Computed values

DFT (PBEsol) predicts that In$_2$Ga$_2$P$_3$As (space group Amm2) has an electron effective mass of 0.06 m0. r2SCAN meta-GGA gives AgAlTe$_2$ (space group Fdd2) an electron effective mass of 0.14 m0. AM05 gives Li2TaNbO6 (space group R-3) an electron effective mass of 0.59 m0. DFT (PBE) predicts that Sc$_2$AlGaO$_6$ (space group Cm) has an electron effective mass of 0.55 m0. GLLB-SC predicts that a 2D form of AlSe (space group C2/m) (2-layer) has an electron effective mass of 0.39 m0. vdW-DF predicts that NaLiI$_6$O$_{16}$ (space group P$\bar{4}$) has an electron effective mass of 1.10 m0. DFT (PBE) predicts that NaLiTaNbO6 (space group R3) has an electron effective mass of 1.20 m0. optB88-vdW predicts that WMoTe4 (space group Pmma) (remark: doubtful) has an electron effective mass of 0.49 m0.